[LAK] Ge9Sn2C (space group Cm) (remark: doubtful: it includes the strain energy of another functional's geometry): ΔE_mix vs. P3m1 Ge3Sn and P3m1 Ge3C = 1.785 meV per atom